First-principles data

H/Si(110) with one H atop every surface Si atom, one impact of a neutral 25 eV Ar atom, normal incidence, impact parameter 1.30 Å to H (1.2 Å above the top) and 1.31 Å to Si (at the top), slab at 0 K, depths below the host's highest atom, negative above it by r²SCAN molecular dynamics (remark: one trajectory, not a mean) → projectile nearest-neighbour distance after 1.2 fs 2.97 Å, projectile nearest-neighbour distance after 7.1 fs 2.42 Å, projectile nearest-neighbour distance after 13.1 fs 2.03 Å, projectile nearest-neighbour distance after 19.2 fs 2.11 Å, projectile nearest-neighbour distance after 25.9 fs 1.96 Å, projectile nearest-neighbour distance after 34.1 fs 1.87 Å